When Ba-substituted perovskite SrTiO3 (4 Ba on Sr sites per 8 formula units) (one quasi-random cell, (111) film at -2% biaxial strain, space group Cc) is calculated with r²SCAN+rVV10 (remark: not checked against measurements; for one orientation of the dopants), the mean bond length of Sr is 2.736 Å, the shortest bond of Sr is 2.687 Å, the effective coordination number of Sr is 11.8, the largest displacement of Sr from its ideal site is 0.08 Å, the mean bond length of Ba is 2.786 Å and the shortest bond of Ba is 2.727 Å.
We ran r²SCAN+rVV10 on Sr,Mo-codoped polar orthorhombic ZrO2 (Pca2₁) with 6.25% Sr and 6.25% Mo on the cation sites (fully relaxed Zr28Sr2Mo2O64 supercell, one special quasi-random structure) and found that its mean bond length of Sr is 2.399 Å.